Calculated properties

| Crystal | Symmetry | System | Method | Remark | Result |
|---|---|---|---|---|---|
| Cd2GeAs4 | Pnma | point defect Mn_Ge, 1 in 4 | r2SCAN+rVV10 | doubtful: the moment doesn't fit the electron count, so bands are partly filled on this k-mesh | total spin moment per cell 3.556 μB; maximum atom-resolved spin moment 3.797 μB |
| Mn5O8 | R-3m | P substituting for O (3-fold site), 1 in 16 | DFT (PBEsol) | - | lattice constant a 5.793 Å; length of lattice vector c 14.30 Å; mean distance between the dopant and its 3 nearest neighbours 2.288 Å; relative change in mean atomic volume 4.045 % |
| BaLaTe2 | R-3m | (10-10) face, 6.7 Å film | r2SCAN meta-GGA | - | E_surf 0.78 J m⁻² |
| barium chromate (BaCrO4) | Cmcm | (0 0 1) face, 15.9 Å film | rVV10 | - | CBM depth below vacuum 4.44 eV |